Q: What does HSEsol give for Mg5Zn4 [I4/mmm]?
A: The electronic density of states near the Fermi level (within about 0.2 eV) is 0.317 states/eV per atom.

Q: What does r2SCAN+rVV10+SOC give for CuGePS [R3m]?
A: The electronic density of states near the Fermi level (within about 0.2 eV) is 0.041 states/eV per atom.

Task: estimate the r2SCAN+SOC result for ScPd₂In₇ (100) [#139] (9.0 Å film) (remark: doubtful).
Answer: electronic density of states near the Fermi level (within about 0.2 eV) 0.574 states/eV per atom

Task: estimate the r2SCAN result for Fe₂PtNi (11-20) [#166] (7.8 Å film).
Answer: electronic density of states near the Fermi level (within about 0.2 eV) 0.822 states/eV per atom, spin polarization near the Fermi level -55.15 % and maximum local spin moment 3.284 Bohr magnetons

Q: What does PBEsol give for AgZn₄ (001) [#71] (13.6 Å film)?
A: The electronic density of states near the Fermi level (within about 0.2 eV) is 0.311 states/eV per atom.

Task: estimate the PBEsol result for the (110) surface of Sc3Rh2Al [P4/mmm] (4.6 Å film) (remark: doubtful).
Answer: electronic density of states near the Fermi level (within about 0.2 eV) 0.733 states/eV per atom

Task: estimate the r2SCAN+SOC result for TaNbMoP₃ (010) [#38] (6.5 Å film) (remark: doubtful: the cells may differ in a second way, such as a distortion that only some of them made, so their differences needn't come from the stated change).
Answer: electronic density of states near the Fermi level (within about 0.2 eV) 0.559 states/eV per atom

Q: What does HSE06 give for a (11-20) film of NiSnBi (about 8 Å thick (on the ordered crystal's own axes), with In for the outermost Sn)?
A: The electronic density of states near the Fermi level (within about 0.2 eV) is 0.534 states/eV per atom.